Simulation summary

## protolytic elimination of HCl from BCl₃ + (CH₃)₃CNH₂ to form BCl₂NHC(CH₃)₃ in the gas phase
ωB97X-D3(BJ) results
activation entropy at 298 K and 1 bar relative to the separated reactants on the singlet surface: -166.7 J/(mol K)
ΔE_ZPE (singlet TS minus separated reactants): -2.7 kJ mol⁻¹

## the gas-phase ligand exchange ReF6 + SiH2Cl2 → ReClF5 + SiH2ClF
ωB97X-D3(BJ) results
entropy of the doublet transition state relative to the separated reactants at 298 K and 1 bar: -175.4 J/(mol K)
zero-point vibrational energy contribution to the enthalpy of activation from separated reactants along the doublet path: 8.4 kJ mol⁻¹

## the gas-phase ligand exchange SiBr4 + Al(N(CH3)2)3 → SiBr3N(CH3)2 + Al(N(CH3)2)2Br
ωB97X-D3(BJ) results
activation entropy at 298 K and 1 bar relative to the separated reactants on the singlet surface: -187.4 J/(mol K)
ΔE_ZPE (singlet TS minus separated reactants): 3.5 kJ mol⁻¹

## protolysis reaction Al(CH₃)₂Cl(g) + HN(CH₃)₂(g) → Al(N(CH₃)₂)(CH₃)Cl(g) + CH₄(g)
ωB97X-D3(BJ) results
activation entropy at 298 K and 1 bar relative to the separated reactants on the singlet surface: -173.4 J/(mol K)
ΔE_ZPE (singlet TS minus separated reactants): -5.2 kJ mol⁻¹